DFT results

V2AlC (P63/mmc), interstitial B, under 1 bar each of B2H6 and H2, if no compound forms; RPBE on rescaled r²SCAN geometries (remark: not checked against measurements); log₁₀ solubility of B (B/host atomic ratio) at 100 °C: -18.0; log₁₀ solubility of B (B/host atomic ratio) at 400 °C: -7.7; log₁₀ solubility of B (B/host atomic ratio) at 800 °C: -2.7
orthorhombic molybdenum carbide (Mo2C) (Pbcn, orthorhombic), B_{i}, in 1 bar B2H6 + 1 bar H2, provided no compound precipitates; r2SCAN meta-GGA (remark: not checked against measurements; beyond the dilute limit, so only a formal value); log₁₀ solubility of B (B/host atomic ratio) at 400 °C: -0.1; log₁₀ solubility of B (B/host atomic ratio) at 800 °C: 1.7